First-principles data

PtAg3 in Pm-3m, Ir substituting for Pt, 1 in 8 | HSE12s | DOS near EF (about ±0.4 eV) 0.274 states/eV per atom
cubic perovskite strontium ferrate(IV) in Pm-3m, cubic, scandium substitutional on iron, 1 of 7 replaced | HSE06 hybrid DFT | DOS near EF (about ±0.4 eV) 0.069 states/eV per atom | spin polarization P close to the Fermi level 60.03 % | net spin magnetization integrated over the cell 23 μB | largest atomic spin magnetic moment 3.403 μB
Au2CuIn2Sn in P-4m2 | BEEF-vdW | DOS near EF (about ±0.4 eV) 0.370 states/eV per atom
ZrPdAs in P31m, trigonal | HSE06 hybrid DFT | DOS near EF (about ±0.4 eV) 0.505 states/eV per atom
Mo6PtNi in P4/mmm, tetragonal, niobium substitutional on molybdenum (next to 8 Mo and 4 Ni), 1 of 24 replaced | HSE06 hybrid DFT | DOS near EF (about ±0.4 eV) 0.693 states/eV per atom
molybdenum mononitride (MoN) in P63/mmc, hexagonal, strontium substitutional on molybdenum (site 1 of 2), 1 of 16 replaced | r2SCAN meta-GGA | DOS near EF (about ±0.4 eV) 0.373 states/eV per atom
pentaniobium trisilicide (Nb5Si3) in P63/mcm, hexagonal, potassium substitutional on niobium (8-fold site), 1 of 20 replaced | HSE06 hybrid DFT | DOS near EF (about ±0.4 eV) 0.485 states/eV per atom
Ti2Ni in I4/mcm, tetragonal, neutral interstitial nitrogen, simulation box of 24 atoms | HISS | DOS near EF (about ±0.4 eV) 0.761 states/eV per atom
IrB3 in P63/mmc, hexagonal, carbon substitutional on boron (6-fold site), 1 of 54 replaced | HSE12 | DOS near EF (about ±0.4 eV) 0.278 states/eV per atom
Pt2NiCu5 in Pbam, neutral Ni-on-Cu antisite (site 3 of 3), 32-atom cell | r2SCAN+rVV10 | DOS near EF (about ±0.4 eV) 0.773 states/eV per atom
MnPtCu2 in P4/mmm, tetragonal, zinc substitutional on platinum, 1 of 8 replaced | GGA-PBEsol | DOS near EF (about ±0.4 eV) 0.514 states/eV per atom | spin polarization P close to the Fermi level -46.78 % | net spin magnetization integrated over the cell 35.2 μB | largest atomic spin magnetic moment 3.818 μB
BaIrP in P213, cubic, neutral interstitial xenon, simulation box of 48 atoms | HSE06 hybrid DFT | DOS near EF (about ±0.4 eV) 0.224 states/eV per atom
LiCo2O4 in Fd-3m, cubic, neutral lithium antisite on the cobalt site, simulation box of 28 atoms | DFT-LDA | DOS near EF (about ±0.4 eV) 0.714 states/eV per atom | spin polarization P close to the Fermi level -50.95 % | net spin magnetization integrated over the cell 5.606 μB | largest atomic spin magnetic moment 0.620 μB
YMnSi in Pnma, orthorhombic, neutral yttrium antisite on the manganese site, simulation box of 24 atoms | HSE06 hybrid DFT | DOS near EF (about ±0.4 eV) 0.452 states/eV per atom | spin polarization P close to the Fermi level -2.12 % | net spin magnetization integrated over the cell 6.294 μB | largest atomic spin magnetic moment 4.187 μB
indium bismuthide (InBi) in P4/nmm, tetragonal, yttrium substitutional on indium, 1 of 16 replaced | HSE06 hybrid DFT | DOS near EF (about ±0.4 eV) 0.302 states/eV per atom
NbCo2Al3 in P4/mmm, tetragonal, neutral aluminum vacancy defect (4-fold site), simulation box of 24 atoms | BLYP | DOS near EF (about ±0.4 eV) 0.502 states/eV per atom
HfTa2NbC4 in R3m, rhombohedral, tungsten substitutional on hafnium, 1 of 4 replaced | WC | DOS near EF (about ±0.4 eV) 0.313 states/eV per atom
Ti3Sn in Pm-3m, Cu substituting for Sn, 1 in 8 | DFT-LDA | DOS near EF (about ±0.4 eV) 1.473 states/eV per atom
TaMo2Si4 in Amm2, orthorhombic | DFT-LDA | DOS near EF (about ±0.4 eV) 0.293 states/eV per atom
Sr3Ag2In9 in C2/m, monoclinic | r2SCAN meta-GGA | DOS near EF (about ±0.4 eV) 0.261 states/eV per atom
Hf5Te4 in I4/m, tetragonal, bromine substitutional on tellurium, 1 of 12 replaced | r2SCAN meta-GGA | DOS near EF (about ±0.4 eV) 0.520 states/eV per atom
YPd2Zn4 in P42/mnm, tetragonal, neutral zinc vacancy defect, simulation box of 28 atoms | SOGGA | DOS near EF (about ±0.4 eV) 0.408 states/eV per atom
La2MnIr3Si4 in C222, orthorhombic, germanium substitutional on silicon (site 3 of 3), 1 of 12 replaced | HSE06 hybrid DFT | DOS near EF (about ±0.4 eV) 0.452 states/eV per atom | spin polarization P close to the Fermi level 1.95 % | net spin magnetization integrated over the cell 11.8 μB | largest atomic spin magnetic moment 4.096 μB
AlB2-type magnesium diboride in P6/mmm, hexagonal, bismuth substitutional on magnesium, 6.25% Bi doping | HSE06 hybrid DFT | DOS near EF (about ±0.4 eV) 0.169 states/eV per atom